First-principles data

According to Boltzmann equation in PET-MAD, on a structure that the potential relaxed and DFT didn't, orthorhombic Hg1 Mg2 S4 Zn1 [P2221] (temperature: 300) has a 4ph share of the total scattering rate of heat-carrying phonons at 300 K (phonon BTE with an ML potential) of 18.0 %, a mean free path above which phonons carry half of the heat at 300 K (Boltzmann transport, machine-learned potential) of 11.8 nm, a BTE-calculated a-axis lattice thermal conductivity κL at T = 300 K using a machine learning potential (MLP) of 2.45 W/(m·K), a lattice contribution to the thermal conductivity along b at 300 K (Boltzmann transport, ML interatomic potential) of 1.75 W/(m·K) and a κL,c(300 K) from MLIP + phonon BTE of 3.01 W/(m·K).
According to r2SCAN+U, rhombohedral F6 Fe1 Ga1 [R-3] has a ΔHf of -2.77 eV/atom.
At the r²SCAN level, orthorhombic Al1 Ga1 O4 Zn1(013) [Imma] (remark: may be polar) shows a surface energy γ of 1.73 J/m2.
According to MPB, on r2SCAN+rVV10 with the gap of HSE06, monoclinic zirconium triselenide [P21/m] (remark: the shortest wavelength that was tried) has a lower wavelength bound of a waveguide's anomalous-dispersion regime of 1325 nm.
According to r2SCAN+U, Ca2La2TaNbV2O12 [Pc] has a maximum on-site magnetic moment of 2.07 μB, a net magnetization of 0.00 T and an E(lowest non-FM order) − E(FM) of -23 meV per magnetic atom.
At the r²SCAN level, the (40-1) surface of ScZr4Os5 [C2/m] shows a surface energy γ of 2.85 J/m2.
At the HSE level, rhombohedral Nd1 O12 Sb5 [R-3m] (remark: 4f levels left out) shows a theoretical direct gap Eg^dir of 4.91 eV and a theoretical band gap including spin-orbit coupling of 4.65 eV.
According to r2SCAN with the gap of HSE06, with independent particles, orthorhombic S4 Sc2 Sr1 [Pnma] has a thin-film extinction coefficient (k) at λ = 193 nm of 1.60 and a film refractive index at 193 nm of 2.22.
According to r²SCAN, tetragonal La1 O3 Sr2 [I4/mmm] has a volume of 17.1 Å³ per atom.
At the r²SCAN level, rhombohedral Hf3 Mg2 N5 [R-3m] shows a phonon-limited resistivity at 300 K along the most conductive direction (r2SCAN) of 70.56 uOhm cm, a resistivity ratio of the least conductive to the most conductive direction at the r2SCAN level of 50.02, a ρph(77 K) from Ziman's formula with r2SCAN of 16.61 uOhm cm, a temperature coefficient of resistivity (TCR) due to electron-phonon scattering at 300 K of 0.390 % per K, a Drude relaxation time at 300 K (r2SCAN) of 4.0 fs and a plasma energy ħω_p (r2SCAN) of 3.43 eV.
According to r2SCAN+rVV10, cubic Ag7 Cu1 Mg8 Sb8 [F-43m] (remark: without scattering by electrons; metallic, and in good metals electrons carry most of the heat; the lattice part leaves out scattering by electrons, so may be too high) has a BTE-calculated LTC along the a axis at 300 K using r2SCAN of 2.53 W/(m·K), a phonon thermal conductivity along b at 300 K from r²SCAN Boltzmann transport calculations of 2.53 W/(m·K), a r2SCAN BTE lattice thermal conductivity along c at 300 K of 2.53 W/(m·K), a mean κ_lat at 300 K with no phonon–isotope scattering (r2SCAN phonon BTE) of 2.54 W/(m·K) and a LTC in the direction of easiest heat flow at 300 K from the phonon Boltzmann equation at the r2SCAN level of 2.53 W/(m·K).
According to r2SCAN+U, monoclinic Cu1 O7 Pt2 Ti1 [P2/m] has a magnetic moment of 0.00 μB per atom.
At the r2SCANh level, triclinic N4 O8 Ta4 Ti1 Zr1 [P-1] shows a ΔHf of -2.61 eV/atom.
At the r2SCAN+rVV10 level, Nd5Bi3 [P63/mcm] shows a compression modulus of 61 GPa.
According to r²SCAN, orthorhombic B6 Gd1 Ru1 Zn1 [Pbam] has a shear modulus G of 148 GPa and an elastic modulus (E) of 359 GPa.
At the r²SCAN level, YNi4P2 [P42/mnm] shows a r2SCAN square-wire resistivity ρ (w = 8 nm, T = 300 K) of 52.1 uOhm cm.
According to r²SCAN, rhombohedral Cr7 K1 O12 [R-3] has a compression modulus of 220 GPa.
According to r²SCAN, tetragonal B4 Ba1 Ir4 [P42/n] has a shear modulus G of 90 GPa and an elastic modulus (E) of 236 GPa.
According to HSE, rhombohedral As3 La1 Li6 [R-3m] has a theoretical direct gap Eg^dir of 1.46 eV, a ρ_calc of 3.93 g/cc and an E_hull (compound itself excluded from the hull) of 10 meV/atom.
According to r2SCAN+rVV10, hexagonal Ag3 Eu6 Te14 Tl1 [P63/mcm] has a ΔHf of -1.01 eV/atom.
At the r²SCAN level, orthorhombic dichromium carbide [Pbcn] shows a theoretical bandgap energy of 0.00 eV.
According to r²SCAN, orthorhombic Mg1 O3 Zn2(010) [Imm2] has a surface energy γ of 1.17 J/m2.
According to a learned potential, harmonic, on a structure that the potential relaxed and DFT didn't, monoclinic Ir7 Ni1 Si4 [Pm] has a lowest Γ-point optical phonon frequency from a machine-learned potential (negative if imaginary) of 85 cm-1, a MLIP highest zone-center phonon frequency without the non-analytical correction of 394 cm-1, a lowest vibrational wavenumber among modes that double the unit cell (machine-learned force field, negative when imaginary) of 45 cm-1, a largest imaginary phonon frequency from a machine-learning potential (given as negative, 0 if none) of 0 cm-1, a highest phonon frequency from a machine-learned interatomic potential of 423 cm-1 and a mean phonon frequency ⟨ω⟩ (MLIP) of 203 cm-1.
According to r2SCAN, for the best-conducting or the mean polarisation, ZnHf2S4 [P-4m2] (remark: above a zero of ε1 at 1.80 eV that is too damped to count) has a ħω_p of the lowest plasmon (most conductive polarisation or polarisation average) of 19.80 eV.